Mg11NiO12 (space group P4/mmm) / r2SCAN+U / lead of parallel spins over the best other order -94 meV per magnetic atom
As6Ba3Fe4Li2 (space group Fmmm) / r2SCAN / lead of parallel spins over the best other order -342 meV per magnetic atom
O6TaTiV (space group P4_2nm) / r2SCAN (remark: the magnetic order is undecided) / lead of parallel spins over the best other order -3 meV per magnetic atom
double perovskite La2NiO6Ru / r2SCAN / lead of parallel spins over the best other order -11 meV per magnetic atom
CoO4PbSi (space group P2_1) / r2SCAN+U (remark: the magnetic order is undecided) / lead of parallel spins over the best other order -2 meV per magnetic atom
Al2CrO12V3 (space group C2/m) / r2SCAN+U (remark: the magnetic order is undecided) / lead of parallel spins over the best other order 0.0 meV per magnetic atom
Ca4CrO12V3 (space group P-1) / r2SCAN+U / lead of parallel spins over the best other order -12 meV per magnetic atom
Ni7O8 (space group Cmmm) / r2SCAN+U / lead of parallel spins over the best other order -81 meV per magnetic atom
CuO (copper(II) oxide) (space group P-1) / r2SCAN+U / lead of parallel spins over the best other order -66 meV per magnetic atom
Ag2NiO6Te (space group R3) / r2SCAN+U / lead of parallel spins over the best other order 7 meV per magnetic atom
Er3Ni2O14Sb3 (space group C2) / r2SCAN+U (remark: 4f moments left out) / lead of parallel spins over the best other order -1.8 meV per magnetic atom
O4RuV (space group Pc) / r2SCAN / lead of parallel spins over the best other order -12 meV per magnetic atom
CuMoO4 (copper(II) molybdate) (space group C2/c) / r2SCAN+U (remark: the magnetic order is undecided) / lead of parallel spins over the best other order 0.0 meV per magnetic atom
CuO2Ru (space group P2_1/m) / r2SCAN+U / lead of parallel spins over the best other order -1 meV per magnetic atom
CrO4W (space group C2/m) / r2SCAN / lead of parallel spins over the best other order -38 meV per magnetic atom
Cs3NiO3 (space group P-1) / r2SCAN+U / lead of parallel spins over the best other order -1.3 meV per magnetic atom